non-crystalline Al₂O₃ with 7.2 F atoms per square nanometre, reaction AlI* + 2 F* → Al vacancy + AlF2I(g) at a top Al atom (originally bonded to 2 O and 2 F), periodic surface cell, 1.11 nm² in area / HSE06-D3(BJ)//r²SCAN+rVV10 (remark: not checked against measurements; one patch of a glass that a learned potential made; the surface is metastable, as it has a lower form) / energy required for desorption of the etch product 3.28 eV
amorphous HfO2 with 6.7 F per nm², reaction HfI* + 3 F* → Hf vacancy + HfF3I(g) at a top Hf atom (originally bonded to 5 F and 1 O), 1.19 nm² cell / ωB97M-V//r²SCAN+rVV10 (remark: not checked against measurements; one patch of a glass that a learned potential made; the surface is metastable, as it has a lower form) / energy required for desorption of the etch product 4.59 eV
(100) surface of β-ZrF₄ with one ZrF₄ unit added, reaction Zr(Me2amd)2* + 2 F* → ZrF2(Me2amd)2(g) (Me2amd = N,N'-dimethylacetamidinate) at the added Zr atom (originally bonded to 6 F), periodic surface cell, 1.54 nm² in area / HSE06-D3(BJ)//r²SCAN+rVV10 (remark: not checked against measurements) / energy required for desorption of the etch product 2.81 eV
(0001)-oriented LaF₃ surface, reaction La(Me2amd)3* → La vacancy + La(Me2amd)3(g) (Me2amd = N,N'-dimethylacetamidinate) at a top La atom (originally bonded to 9 F), periodic surface cell, 1.33 nm² in area / r²SCAN+rVV10 (remark: not checked against measurements; a state may be metastable; crowded by its periodic images) / energy required for desorption of the etch product 4.22 eV